DFT results

Q: What does r²SCAN give for ZrV<sub>5</sub>Ir<sub>2</sub> [P-4m2]?
A: The mean atomic volume is 15 Å³ per atom.